Simulation summary

[DFT-r2SCAN] AgCuIn2S4 in P21: formation energy per atom = -0.60 eV/atom